| crystal | symmetry | case | theory | computed lowest direct bandgap [eV] |
|---|---|---|---|---|
| intermetallic CaZrIrAl | #216 | - | DFT (PBEsol) | 1.263 |
| Ga2Si2O7 | #12 | - | DFT (LDA) | 3.602 |
| Cu6V2S4TeSe3 | Cm | +1% biaxial strain in the (001) plane | r2SCAN0 | 2.637 |
| BaSr2GaO4F | #140 | - | hybrid DFT (HSE06) | 5.844 |